Calculated properties

With r2SCAN, we obtain for ZrFe4B2 (P42/mnm) a mean Bader basin volume (Zr) of 12.6 Å³, a mean Bader basin volume (Fe) of 11.0 Å³ and a mean Bader basin volume (B) of 10.3 Å³.

With r2SCAN, we obtain for orthorhombic Mn5Co6Sb (Immm) a site moments (Sb) of -0.06 μB.

Calculations on hexagonal Pd2ZrAl (P6_3/mmc) with r2SCAN yield a formation energy of -0.85 eV per atom.

With r2SCAN, we obtain for MgIn2 (Cmcm) a resistivity times mean free path along worst axis of 10.1 ×10⁻¹⁶ Ω m².

With r2SCAN, we obtain for ScCoPt2 (P4/mmm) a calculated band gap with spin-orbit coupling of 0.00 eV.

Calculations on TaCo2B2 (Cmc21) with r2SCAN yield a states at the Fermi level per eV per atom of its element (Ta 5d) of 0.77, a states at the Fermi level per eV per atom of its element (Co 3d) of 1.01 and a states at the Fermi level per eV per atom of its element (B 2p) of 0.22.

With r2SCAN, we obtain for orthorhombic Y5RuGe2 (Pnma) a nearest neighbours (Y–Ru) of 2.68 Å and a nearest neighbours (Y–Ge) of 3.01 Å.

Calculations on monoclinic Ba2CuCr2F14 (C2/c) with r²SCAN+U yield a mean Bader charge (Ba) of 1.78 e, a mean Bader charge (Cu) of 1.44 e, a mean Bader charge (Cr) of 2.32 e and a mean Bader charge (F) of -0.69 e.

With r²SCAN+rVV10, we obtain for monoclinic K2U2TiSe6 (C2/m) a nearest neighbours (Ti–Se) of 2.69 Å, a nearest neighbours (U–Se) of 2.86 Å and a nearest neighbours (K–Se) of 3.26 Å.

With r2SCAN, we obtain for cubic Ca12Pd6Bi (Im-3) a states at the Fermi level per eV per atom of its element (Ca 3d) of 0.41, a states at the Fermi level per eV per atom of its element (Pd 4d) of 0.096, a states at the Fermi level per eV per atom of its element (Bi 6s) of 0.007 and a states at the Fermi level per eV per atom of its element (Bi 6p) of 0.19.

Calculations on monoclinic ordered Ga0.5Al0.5F2 (C2/m) with r²SCAN+rVV10 yield an electron mass within layers of 0.54 m_e, an electron density of states mass of 1.1 m_e, an effective density of conduction states at 300 K of 2.8e+19 per cm³, a distance to the next conduction band of 0.20 eV, a hole mass of 4.6 m_e and a hole mass within layers of 3.1 m_e.

Calculations on monoclinic KTl2NpBr6 (P2_1/c) with r²SCAN+U yield an energy above hull of 24 meV/atom and a density of 5.17 g/cm³.

With r2SCAN, we obtain for tetragonal Zr2VNi (P4/mmm) a mean Bader basin volume (Zr) of 16.3 Å³, a mean Bader basin volume (V) of 18.6 Å³ and a mean Bader basin volume (Ni) of 19.4 Å³.

With r2SCAN, we obtain for SrCaB5O9Cl·H2O (P1) a bulk over shear modulus of 1.66, a longitudinal sound speed of 7.13 km/s, a transverse sound speed of 4.12 km/s, a mean sound speed of 4.57 km/s, a Debye temperature of 623 K and a minimum lattice thermal conductivity of 1.8 W/(m K).

Calculations on monoclinic NaTiO(AsO4) (P2_1/c) with r2SCAN yield an elastic constant (C44) of 41.6 GPa, an elastic constant (C55) of 67.4 GPa, an elastic constant (C66) of 50.2 GPa, an elastic constant (C15) of 21.7 GPa, an elastic constant (C25) of 12.2 GPa and an elastic constant (C35) of 5.2 GPa.

With r2SCAN, we obtain for tetragonal Y2ScMgC (P4/mmm) a log moment slope with log volume of 2.06 and a hydrostatic bulk modulus of 74.0 GPa.